{"compound": "hydroxylated α-Al2O3(0001), with 15.3 bridging OH per nm²", "system": "band of the O-H stretch of hydrogen-bonded OH bonded to two Al (the higher in wavenumber of 2 such; one mode per cell) at the reacting site after the step O-SiMe3* + AlMe3 → O-AlMe2* + SiMe4 (earlier: SiMe3(NMe2) binds at O-H and loses NMe2 as HNMe2), 1.4 nm² cell", "method": "rev-vdW-DF2", "remark": "not checked against measurements; the product may have lower forms", "out-of-plane IR intensity per cell [km/mol]": 68}
{"compound": "reaction Mo(N(CH3)2)4* → Mo(CH3NCH2)(N(CH3)2)3* + H* on Mo(110) precovered with 9.1 NH per nm²", "system": "1.75 nm² of surface per periodic cell", "method": "optB88-vdW//rev-vdW-DF2", "remark": "the same calculation in rev-vdW-DF2 missed its lab check on clean surfaces' barriers; the layer has a lower arrangement that the search missed; the layer rearranges into a higher form than its reference, and a lower one may exist", "apparent activation barrier, referenced to the gas-phase reactant [eV]": -0.72, "transition-state destabilization relative to the clean surface, both energies referenced to the gas (positive = less stable) [eV]": 2.81}
{"compound": "reaction Ru(acac)2(CO)2* → Ru(acac)2(CO)* + CO* on Al-terminated RuAl(100) precovered with 22.3 Ru per nm²", "system": "1.61 nm² cell, acac: acetylacetonate", "method": "r2SCAN+rVV10//rev-vdW-DF2", "remark": "the same calculation in rev-vdW-DF2 missed its lab check on clean surfaces' barriers; may include the slab's own magnetism; the program warned about an electronic state; the search may have missed a lower arrangement of the layer; the clean surface was searched harder than the layer; it binds differently on the clean surface", "transition-state destabilization relative to the clean surface, both energies referenced to the gas (positive = less stable) [eV]": -2.35}
{"compound": "low quartz (silicon(IV) oxide)", "system": "hafnium–tin defect pair (Hf_Si–Sn_Si), charge +1, spin 1/2, about C1 symmetry, nucleus: Hf with 6 O at 1.89 to 2.76 Å, part of the defect, 2.28 Å from the atom with the most spin", "method": "DD-PBE0 on HSE06 geometries", "spin-up minus spin-down electron count in the atom's Voronoi cell [electrons]": -0.013}
{"compound": "zinc-blende GaSb", "space_group": "F-43m", "system": "Ba on Ga's site", "method": "r2SCAN+rVV10", "barium Bader net charge at a total defect charge of +1 [e]": 1.23, "barium Bader net charge at a total defect charge of 0 [e]": 1.23, "barium Bader net charge at a total defect charge of -1 [e]": 1.22}
{"compound": "zinc-blende InP", "space_group": "F-43m", "system": "Sn on In's site next to a vacancy of P, charge +1, spin 1/2, about Cs symmetry, nucleus: In with 4 P at 2.55 to 2.58 Å, 4.22 Å from the atom with the most spin, mean of 2 alike", "method": "DFT-HSE06", "remark": "this charge is never the stable one", "spin-up minus spin-down electron count in the atom's Voronoi cell [electrons]": 0.013, "site-projected net spin of s character (PAW sphere) [electrons]": 0.004, "site-projected net spin of p character (PAW sphere) [electrons]": 0.008, "atomic d spin population ρd (PAW sphere) [electrons]": 0.002}
{"compound": "ZrO2 in the tetragonal P42/nmc structure with Nd replacing 6.25% of the cations, charge-balanced by vacancies on 1.56% of the O sites", "system": "epitaxially strained to the (111) plane of the polar phase at -2% biaxial strain, in its own lowest-energy orientation, single Zr30Nd2O63 SQS", "method": "r2SCAN+rVV10", "remark": "the tetragonal cell is distorted, and is tetragonal only on average", "mean Born dynamical charge of Nd [e]": 4.15, "mean Born dynamical charge of Zr [e]": 5.42, "mean Born dynamical charge of O [e]": -2.71}
{"compound": "an O vacancy near the interface of orthorhombic HfO2(100) on amorphous SiO2", "system": "1.8 Å into the orthorhombic HfO2 from interface 1, at a site bonded to 3 Hf, Fermi level at the VBM of orthorhombic HfO2, against O2 molecules", "method": "HISS", "remark": "one site in one model; not checked against measurements", "E_form(q = +1) [eV]": 2.27, "E_form(q = 0) [eV]": 6.90, "E_form(q = -1) [eV]": 12.94, "E_form(q = -2) [eV]": 18.46}
{"compound": "gas-phase reaction WH3Cl3 + H2 → WH4Cl2 + HCl", "method": "r2SCAN-D4//ωB97X-D3(BJ)", "remark": "the same calculation in ωB97M-V missed its lab check on activation energies; a lower saddle may exist", "298 K activation enthalpy for the singlet channel measured from the separated-reactant asymptote [kJ/mol]": 117.2}
{"compound": "amorphous In-Ga-Zn-O (In:Ga:Zn = 1:2:1)", "system": "O atom (neighbours Ga at 1.84 Å (which has 4 O), Zn at 1.93 Å (4 O), Zn at 1.96 Å (4 O)), pristine, quenched model 8, 1 eV broadening, energies calibrated against the measured ZnO peak", "method": "r2SCAN with half a core hole", "remark": "such values missed their lab check; a learned potential made the glass", "O K-edge XANES onset energy at σ = 0.25 Mb [eV]": 532.11, "O K-edge XAS centroid (528–548 eV) [eV]": 538.93, "O K-edge XAS peak position (1st of 3 peaks) [eV]": 535.5, "energy of the 2nd of 3 peaks in the O K-edge XANES [eV]": 537.7, "position of the 3rd of 3 oxygen K-edge X-ray absorption peaks [eV]": 541.6}
{"compound": "titanium monosilicide (TiSi)", "space_group": "No. 62", "system": "cleavage along the (101) plane, FeB prototype, lattice setting b < c < a, cleavage between planes spaced 0.38 Å, both surfaces ending in Ti", "method": "DFT-r2SCAN", "remark": "r2SCAN probably overstates the clean faces' magnetism", "tensile stress across the cleavage plane when rigidly opened by 0.15 Å [GPa]": 16.7, "tensile stress across the cleavage plane when rigidly opened by 0.3 Å [GPa]": 26.1, "tensile stress across the cleavage plane when rigidly opened by 0.45 Å [GPa]": 30.5, "tensile stress across the cleavage plane when rigidly opened by 0.6 Å [GPa]": 31.8, "tensile stress across the cleavage plane when rigidly opened by 0.8 Å [GPa]": 30.4, "tensile stress across the cleavage plane when rigidly opened by 1.05 Å [GPa]": 26.7}
{"compound": "F2 adsorbed at the bare (110) facet of GaAs", "system": "coverage 0.74 per nm², reacted: split into F (on As) and F (on Ga), 1 F-F bond opened", "method": "rev-vdW-DF2//r2SCAN+rVV10", "remark": "the same calculation in r2SCAN+rVV10 missed its lab check", "energy change on reactive adsorption of the gas-phase molecule (negative if exothermic) [eV]": -5.94}